Simulation summary

Formula	Space group	System	Functional	Result
Ag<sub>3</sub>Al<sub>2</sub>Rb	Cmcm	temperature: 1600	PET-MAD, by classical dynamics at 300 K	α<sub>L</sub>(300 K) from MD with a universal MLIP 24.5 ppm/K
W2Ni3Si	P63/mmc	(11-22) surface	r2SCAN meta-GGA	surface energy per unit area 3.05 J m-2